Calculated properties

Ti23MoN25Br12F11 (space group Pmm2) was studied in r2SCAN+rVV10, where its incompressibility equals 46 GPa.
MgPtSi (space group Pnma) was studied in r²SCAN, where its incompressibility equals 132 GPa.
Within r²SCAN, TbNi2Al3 (space group P6/mmm) is found to have an incompressibility of 124 GPa.
InAlAs2 (space group R3m) was studied in r2SCAN+rVV10, where its incompressibility equals 68 GPa.
Cd4In6Sb12Te (space group I-43m) was studied in r²SCAN, where its incompressibility equals 37 GPa.
RbNaMgCl4 (space group P21/c) was studied in r²SCAN, where its incompressibility equals 27 GPa.
CdGe4As2 (space group I41/amd) was studied in r²SCAN, where its incompressibility equals 63 GPa.
Within r2SCAN+U, Y2Cu(SO4)2(TeO3)2 (space group P-1) is found to have an incompressibility of 58 GPa.